{"compound": "BaTaTe3", "space_group": "Pnma", "method": "a learned potential, on a structure that the potential relaxed and DFT didn't", "mean atomic volume of the structure optimised with a machine-learned potential and not with DFT [Å^3/atom]": 29.94, "ΔEf with both energy and relaxation from an ML potential instead of DFT [eV per atom]": -0.997, "MLIP energy above competing phases (MLIP-relaxed structure, no DFT relaxation) [meV/atom]": 127}
{"compound": "tetragonal LiCuFeSnS4", "space_group": "I-4", "method": "r2SCAN+U", "total magnetic moment per atom [Bohr magnetons per atom]": 0.0}
{"compound": "ScAl3N4", "space_group": "Pmn21", "method": "DFT-r2SCAN", "volume per atom [Å^3/atom]": 11}
{"compound": "(010) orthorhombic CsCuHfTe3 surface", "space_group": "Cmcm", "method": "r2SCAN+rVV10", "surface energy [J/m2]": 0.3}
{"compound": "cubic Sc3MgC", "space_group": "Pm-3m", "method": "DFT-r2SCAN", "ρ_calc [g/cm3]": 2.90, "formation energy with respect to competing phases [meV/atom]": -25, "DOS at the Fermi level [per eV per atom]": 0.49}
{"compound": "(11-21) hexagonal MoSi2 surface", "space_group": "P6_222", "method": "DFT-r2SCAN", "surface energy [J/m2]": 2.4}
{"compound": "cubic Mo3Ir", "space_group": "Pm-3n", "method": "DFT-PBEsol", "bulk modulus K [GPa]": 307}
{"compound": "Sn4SbTe7", "space_group": "P-3m1", "method": "DFT-r2SCAN", "net transport spin polarization along the majority-spin direction [%]": 0.00, "ωp,min over all directions [eV]": 2.82, "maximum directional plasma frequency ωp,max [eV]": 2.94, "resistivity scaling figure of merit ρ0 × λ [10⁻¹⁶ Ω m²]": 30.8, "best-axis ρλ product [10⁻¹⁶ Ω m²]": 29.7, "worst-axis ρλ product [10⁻¹⁶ Ω m²]": 31.4}
{"compound": "rhombohedral MgHfO3", "space_group": "R3c", "method": "r2SCAN, at 300 K with vibrations", "V(300 K) from r2SCAN with phonon contributions [Å^3/atom]": 11.48}
{"compound": "tetragonal InSnTaO6", "space_group": "P4_2nm", "method": "DFT-r2SCAN", "electronic contribution to the dielectric constant from r2SCAN": 4.47}
{"compound": "Fe2CoNi5", "space_group": "I4/mmm", "method": "DFT-r2SCAN", "volume per atom [Å^3/atom]": 11}
{"compound": "orthorhombic NiCd2", "space_group": "Cmcm", "method": "DFT-r2SCAN", "ρ_calc [g/cm3]": 8.96, "formation energy with respect to competing phases [meV/atom]": 78, "energy of cohesion [eV per atom]": 2.21, "DOS at the Fermi level [per eV per atom]": 0.39}